Simulation summary

r2SCAN with half a core hole gives an O atom (of a hydroxyl; neighbours Zn at 2.01 Å (which has 4 O), Zn at 2.01 Å (4 O), Ga at 2.03 Å (5 O); H at 0.997 Å; 1.0 Å from the defect) at interstitial H (charge +1; as a hydroxyl; nearest metals Zn at 2.3 Å, Zn at 2.4 Å, Ga at 2.5 Å, Zn at 2.6 Å and Ga at 2.7 Å) in amorphous oxide with a metal composition of In:Ga:Zn = 1:3:6 (remark: such values missed their lab check; a learned potential made the glass) an O K-edge XAS onset shift vs. the same atom in the defect-free structure of 1.88 eV and an O K-edge XANES centroid shift (same atom, with defect minus without) of 1.22 eV.
r2SCAN+rVV10//rev-vdW-DF2 gives the reaction Cu(Me-amd)* → Cu(CH3NC(CH3)NCH2)* + H* on Al-terminated θ-CuAl2(001) precovered with 16.4 H per nm² (1.46 nm² cell, Me-amd: N,N'-dimethylacetamidinate) (remark: the same calculation in rev-vdW-DF2 missed its lab check on clean surfaces' barriers; the surface itself rearranges; the layer rearranges into a higher form than its reference, and a lower one may exist; an adsorbed state may be short-lived; it may split as it lands; the barrier may be too high, as the path starts above the reactants' lowest state; the search may have missed a lower arrangement of the layer; may include a further rebuilding of the surface) a transition-state energy relative to the adsorbed reactant of 1.50 eV.
PBEsol on HSE06 geometries predicts that Be on B's site next to Si on B's site in h-BN (space group P63/mmc) (at the measured lattice, charge -1, spin 1/2, about C1 symmetry, nucleus: Be with 3 N at 1.54 to 1.58 Å, part of the defect, 2.51 Å from the atom with the most spin) (remark: this charge is never the stable one) has an isotropic ⁹Be HFCC a_iso of 0.22 MHz, an axial component b of the beryllium-9 hyperfine tensor (A∥ = A_iso + 2b) of -0.41 MHz, an e²qQ/h (⁹Be) of 2.36 MHz and a net spin within the atom's Voronoi cell of 0.005 electrons.
PBEsol on r2SCAN+rVV10 geometries predicts that free-standing rs-GaN(110) (bulk space group Fm-3m, thickness of 10 cation layers) (2×2 lateral supercell (A = 50 Å²), top and bottom surfaces each carrying 5 H2O) (remark: the same calculation in r2SCAN+rVV10 missed its lab check; the bare film is only metastable) has an adsorption energy per H2O relative to the bare film (negative if favorable) of -2.604 eV.
PBE0-D3(BJ)/SMD//B3LYP-D4 predicts that the aqueous-phase hydrolysis of the Ga-O linkage by H3O⁺ in the GaCl2(H2O)-OGa(OH)2(H2O) cluster representing Ga2O3 (3 additional explicit water molecules, 1 M etchant, hydrolysis) (remark: this method missed its lab check; the change with temperature is unreliable; the metal has fewer neighbors than in many solids, so may react far more easily than its film; the metal may hold too few waters; ωB97M-V's barriers on metals are below measured ones; forms with a further bridge, which can be much lower, were left out) has a log10 of the per-bond transition state theory rate in s⁻¹ at 80 °C in 1 M etchant of 7.8 and a log10 of the per-bond transition state theory rate in s⁻¹ at 160 °C in 1 M etchant of 6.7.
PW6B95-D3(BJ)//ωB97X-D3(BJ) gives W(OH)2Br3 + H2O → W(OH)3Br2 + HBr (gas-phase protonolysis) (remark: the same calculation in ωB97M-V missed its lab check on transition metals' reaction enthalpies; strong spin-orbit coupling is left out) an enthalpy change of the reaction at 298 K of 16.2 kJ mol⁻¹.
r2SCAN+rVV10 predicts that rock-salt MgO with 6 Be for Mg in 16 formula units (one quasi-random cell, stress-free, space group P1, pseudocubic axes a ≤ b ≤ c) (remark: not checked against measurements; the rock-salt cell is probably only metastable; the rock-salt cell is far from its ideal form) has a maximum lattice angle deviation from 90° of 7.0 deg.
HSE06-D3(BJ)//r2SCAN+rVV10 gives the etch step (*O)3Si(OCH3) + HF(g) + NH3(g) → (*O)2SiF(OCH3) + *OH + NH3(g) (HF breaking the Si-O back bond, with NH3 as the proton's relay) on α-SiO2 (cristobalite) (101) functionalized with 4.9 OCH3 groups per nm² (cell area 1.63 nm²) (remark: r2SCAN+rVV10 missed its lab check on barriers) an activation energy from the adsorbed state of 1.06 eV, a barrier height relative to the separated reactants of 0.01 eV and an activation barrier in the backward direction from an intermediate of 0.15 eV.
optB86b-vdW on r2SCAN geometries predicts that Be migration by the vacancy mechanism in Mo3Si (space group Pm-3n) (on Mo's site, paired with a vacancy of Mo) (remark: the same calculation in r2SCAN missed its lab check; an upper bound) has an activation energy of diffusion at a fixed vacancy concentration of 1.31 eV.
ωB97M-V/SMD//B3LYP-D4 gives the aqueous-phase hydrolysis of the Ga-N linkage by H3O⁺ in the GaF2(H2O)-NHGa(OH)2(H2O) cluster representing GaN (3 additional explicit water molecules, 1 M etchant, hydrolysis) (remark: this method missed its lab check; the change with temperature is unreliable; the metal has fewer neighbors than in many solids, so may react far more easily than its film; the metal may hold too few waters; ωB97M-V's barriers on metals are below measured ones; forms with a further bridge, which can be much lower, were left out) a ΔG‡ at 80 °C (maximum rise in G from the reactants or any prior minimum) of 80.8 kJ mol⁻¹, a log10 of the per-bond transition state theory rate in s⁻¹ at 80 °C in 1 M etchant of 0.9, a ΔG‡ at 160 °C (maximum rise in G from the reactants or any prior minimum) of 82.6 kJ mol⁻¹ and a log10 of the per-bond transition state theory rate in s⁻¹ at 160 °C in 1 M etchant of 3.0.
HSE06-D3//r2SCAN+rVV10 predicts that EtSH adsorbed on hydroxylated α-Al2O3(1-102), with 4.1 terminal OH and 4.1 bridging OH per nm² (molecular adsorption, coverage 0.82 nm⁻²) (remark: not checked against measurements; at best metastable, as a reacted form is lower in r2SCAN+rVV10) has an E_ads (negative for stable adsorption) of -1.27 eV.
r2SCAN meta-GGA gives an O atom (bonded to 3 In and 1 Zn; 3.58 Å from the defect) at an O vacancy (charge 0; the missing O was bonded to 3 In and 1 Ga; nearest metals In at 1.5 Å, Ga at 1.8 Å, In at 2.3 Å, In at 2.4 Å and Zn at 3.0 Å) in amorphous oxide with a metal composition of In:Ga:Zn = 3:1:2 (remark: not checked against measurements; a learned potential made the glass; it may ionize in a larger cell; with the core hole its sign may differ) an O 1s XPS binding energy shift (initial-state approximation) referenced to the mean of all O sites in the defect-free film of 0.20 eV and an O 1s binding energy shift in the initial-state approximation, relative to the same atom without the defect of -0.02 eV.
r2SCAN+rVV10 gives a free-standing (110) film of 8 cation layers cut from tetragonal (P42/nmc) Hf0.5Zr0.5O2 (indexed on a 3.6 × 3.6 × 5.2 Å cell, Hf and Zr in alternate planes, with 2 × (O replaced by 2 F) on each face per 26 Å² cell) (remark: not checked against measurements; the bare film is only metastable; it may have no barrier to the lower form; only metastable) a substitution energy per O replaced with 2 F, relative to the clean slab, with HF as reactant and H2O as by-product (negative if exothermic) of -2.838 eV and an ionization energy shift with respect to the bare film (referenced to the bulk band edge, average of both faces) of 0.24 eV.
r2SCAN meta-GGA gives cubic vanadium (V) (space group Im-3m, no. 229) (under [111] uniaxial tensile stress) a spacing of the V-V neighbours stretched most by the load at 6.9% strain in tension of 2.761 Å, a spacing of the V-V neighbours stretched most by the load at 7.5% strain in tension of 2.777 Å, a spacing of the V-V neighbours stretched most by the load at 10% strain in tension of 2.841 Å, a spacing of the V-V neighbours stretched most by the load at 12.5% strain in tension of 2.906 Å, a spacing of the V-V neighbours stretched most by the load at 15% strain in tension of 2.970 Å and a spacing of the V-V neighbours stretched most by the load at 17.5% strain in tension of 3.035 Å.
r2SCAN+rVV10//rev-vdW-DF2 predicts that CH3OH* → CH2OH* + H* over Mo(110) carrying 1.1 PhMe/nm² (supercell area of 1.75 nm²) (remark: the same calculation in rev-vdW-DF2 missed its lab check on clean surfaces' barriers) has a transition-state energy relative to the adsorbed reactant of 0.70 eV and an activation barrier for the back reaction starting from separately adsorbed products of 1.24 eV.
ωB97M-V/SMD//B3LYP-D4 gives the second transition state in the aqueous cleavage of the Si-Si bond of Si(OSiH3)(SiH3)2-SiH3 (a cluster model of silicon under its native oxide) by HF2⁻ (3 further explicit waters, etchant at 1 mol/L, associative path; at this point: Si-Si breaks) a WBI(Si–Si_leaving) of 0.27, a partial charge on the central Si from IAO population analysis of 1.01 e and a charge of the departing Si atom in the intrinsic atomic orbital basis of -0.19 e.